First-principles data

Crystal & Case & Method & Result \\
\hline
intermediate of the gas-phase ligand exchange Ga(CH3)3 + Al(N(CH3)2)3 → Ga(N(CH3)2)(CH3)2 + Al(N(CH3)2)2(CH3) & total spin 0, having both the existing and the new bonds & ωB97X-D3(BJ) & interatomic distance R(Ga-C) for the bond cleaved during the reaction 2.22 Å; Mayer bond order of the Ga–C bond broken in the reaction 0.51; interatomic distance R(Al-N) for the bond cleaved during the reaction 1.94 Å; Mayer bond order of the Al–N bond broken in the reaction 0.64; r_Ga–N (bond formed during the reaction) 2.01 Å; Mayer bond order of the new Ga–N bond made by the reaction 0.58 \\
the reactant complex of the gas-phase ligand exchange GaH(C2H5)2 + AlH3 → GaH2(C2H5) + AlH2(C2H5) & singlet & ωB97X-D3(BJ) & interatomic distance R(Ga-C) for the bond cleaved during the reaction 1.96 Å; Mayer bond order of the Ga–C bond broken in the reaction 1.03; interatomic distance R(Al-H) for the bond cleaved during the reaction 1.73 Å; Mayer bond order of the Al–H bond broken in the reaction 0.53; r_Ga–H (bond formed during the reaction) 1.78 Å; Mayer bond order of the new Ga–H bond made by the reaction 0.41 \\
gas-phase ligand-exchange reaction Ga(C$_{2}$H$_{5}$)(CH$_{3}$)$_{2}$ + Zn(C$_{2}$H$_{5}$)$_{2}$ → Ga(C$_{2}$H$_{5}$)$_{2}$(CH$_{3}$) + Zn(C$_{2}$H$_{5}$)(CH$_{3}$) & - & ωB97X-D3(BJ) & length of the reacting Ga–C bond in the first reactant 1.97 Å; BO_Mayer(Ga–C) of the reacting bond in reactant 1 1.04; q$_{Hirshfeld}$(Ga) in the first reactant 0.51 e; internuclear distance of the reacting Zn–C bond in the second reactant 1.96 Å; Mayer bond index for the Zn-C bond that reacts in the second reactant 0.97; q(Zn) (Hirshfeld, second reactant) 0.48 e \\